Calculated properties

Al2RuPd (Fm-3m) | PBEsol | DOS near E_F (about ±0.2 eV) 0.345 states/eV per atom
ilmenite CoVO3 (R-3) | r2SCAN+rVV10 | DOS near E_F (about ±0.2 eV) 0.495 states/eV per atom | spin polarization ratio near the Fermi energy 97.88 % | max. atomic spin moment m_s 2.508 μ_B
NbIrCo (P63/mmc), at 12 GPa | HSE06 | DOS near E_F (about ±0.2 eV) 0.488 states/eV per atom
Cr2In (I4/mmm) | WC | DOS near E_F (about ±0.2 eV) 0.923 states/eV per atom | ⟨v_F⟩ 2.818 10⁵ m/s
Au2SnInSb (P3m1) | PBEsol | DOS near E_F (about ±0.2 eV) 0.437 states/eV per atom | shear modulus (VRH average) 6.57 GPa | Young's modulus (Voigt–Reuss–Hill average) 19.15 GPa | C11 82.66 GPa | C12 69.38 GPa | C13 71.13 GPa
BaZnGa (P-6m2) | WC | DOS near E_F (about ±0.2 eV) 0.919 states/eV per atom | ⟨v_F⟩ 3.686 10⁵ m/s
ZrPdNiAl (F-43m) | HSE06 | DOS near E_F (about ±0.2 eV) 0.584 states/eV per atom | ⟨v_F⟩ 4.469 10⁵ m/s
Zr2Cd3 (P4/nmm), constrained to the Zr2Au3 lattice | r2SCAN+SOC | DOS near E_F (about ±0.2 eV) 0.984 states/eV per atom
SrNi2Cu3 (P6/mmm), constrained to the SrNi2Zn3 lattice | LAK (remark: doubtful: the cells may be in different spin or electronic states, so their differences needn't come from the stated change) | DOS near E_F (about ±0.2 eV) 0.720 states/eV per atom
L10 TaIr | HSE06 | DOS near E_F (about ±0.2 eV) 0.613 states/eV per atom | ⟨v_F⟩ 7.401 10⁵ m/s
NbRu3 (I4/mmm) | r²SCAN | DOS near E_F (about ±0.2 eV) 0.995 states/eV per atom | ⟨v_F⟩ 4.870 10⁵ m/s | directionally averaged bare plasma frequency 7.250 eV | free-carrier plasma energy in the ab plane 7.173 eV | Drude ħω_p (c-axis component) 7.404 eV | ρ_0λ averaged over transport directions 5.594 10⁻¹⁶ Ω m²
ScPdAg (Cmcm), +4.5% shear strain between [010] and [100] | PBEsol | DOS near E_F (about ±0.2 eV) 0.479 states/eV per atom | strain energy per atom 6.824 meV per atom | shear stress 2.889 GPa
Sc3CoAl3Ge2 (P-62m), under biaxial strain of +1.5% in the (10-10) plane, other dimensions fixed | PBEsol | DOS near E_F (about ±0.2 eV) 0.325 states/eV per atom | strain energy per atom 6.080 meV per atom | half-trace of the in-plane stress tensor (compression negative) 3.786 GPa
Mo2PtRh (Cmmm) | HSE06 | DOS near E_F (about ±0.2 eV) 0.468 states/eV per atom | ⟨v_F⟩ 6.496 10⁵ m/s
PtPdIn (C2/m), +1.8% [010]/[001] shear strain | v2-sregTM | DOS near E_F (about ±0.2 eV) 0.323 states/eV per atom
Sc3TiBi2P2 (P3m1) | WC | DOS near E_F (about ±0.2 eV) 0.763 states/eV per atom
TaTiW6 (Cmmm) | HSE06 | DOS near E_F (about ±0.2 eV) 0.579 states/eV per atom
Pt5Au (P4/mmm), (001) biaxial strain, ε = -2.4% | optB88-vdW | DOS near E_F (about ±0.2 eV) 1.463 states/eV per atom | half-trace of the in-plane stress tensor (compression negative) -5.319 GPa
Co3Si (P63/mmc), under biaxial strain of +3% in the (10-10) plane, other dimensions fixed | PBEsol | DOS near E_F (about ±0.2 eV) 1.260 states/eV per atom | strain energy per atom 34.17 meV per atom | half-trace of the in-plane stress tensor (compression negative) 16.63 GPa
AlBNAs (Pmm2), constrained to the AlBNP lattice | PBEsol | DOS near E_F (about ±0.2 eV) 0.173 states/eV per atom | ⟨v_F⟩ 8.616 10⁵ m/s
V4C (I41/amd) | AM05 | DOS near E_F (about ±0.2 eV) 0.666 states/eV per atom
TiMoSSe3 (P3m1), (0001) biaxial strain, ε = +1.6% | vdW-DF3-opt2 | DOS near E_F (about ±0.2 eV) 0.395 states/eV per atom | strain energy per atom 6.101 meV per atom | half-trace of the in-plane stress tensor (compression negative) 2.940 GPa
Li2Ga (Cmcm), -2% uniaxial strain along [010] | LDA (VWN) | DOS near E_F (about ±0.2 eV) 0.236 states/eV per atom
TiAg (Pmma), (010) biaxial strain, ε = +1.2% | HSE06 | DOS near E_F (about ±0.2 eV) 0.597 states/eV per atom | spin polarization ratio near the Fermi energy -5.83 % | max. atomic spin moment m_s 1.280 μ_B | half-trace of the in-plane stress tensor (compression negative) 2.354 GPa